First-principles data

At the r²SCAN level, MoNb6Ti (Cmmm, #65) shows a distance between the nearest niobium and molybdenum atoms of 2.79 angstrom, a NN Nb–Nb separation of 2.83 angstrom and a distance between the nearest titanium and niobium atoms of 2.84 angstrom.
According to r²SCAN, GaAg6Ca2 (R-3m, #166) has a volume of 20.7 Å3/atom.
According to r²SCAN, Sn2IrLa (Cmcm, #63) has a 5s orbital population per Sn atom (occupied states) of 1.4, a normalized first moment of the occupied Sn 5s projected density of states about EF of -7.77 eV, a 5p orbital population per Sn atom (occupied states) of 2.6 and a normalized first moment of the occupied Sn 5p projected density of states about EF of -3.24 eV.
According to r2SCAN+rVV10, BiCsGeS4 (P21/c, #14) has a hole mass along the b-axis of 1.3 m0, a m* of holes at 5° from the a-axis of 3.2 m0 and a m* of holes at 5° from the normal to (001) of 7.0 m0.